rev-vdW-DF2 on r2SCAN+rVV10 geometries gives Sc adatom on freestanding h-BN (monolayer) with a four-atom pore, made by removing one N and its three neighbours, with each of the 6 rim atoms capped by a single H (remark: not checked against measurements; a trap on the path costs more to leave) an out-of-plane migration barrier through the layer from the landing site of 0.65 eV.
HSE06+rVV10 on r2SCAN+rVV10 geometries gives isolated Cd atom on substrate-free 1T-PtS2 single layer with a cross-layer S vacancy pair on nearest-neighbour top and bottom sites (remark: not checked against measurements; the empty opening is metastable; assumes that the spin changes freely) an out-of-plane migration barrier through the layer from the landing site of 1.49 eV and a penetration barrier through the sheet from the most stable site of 1.48 eV.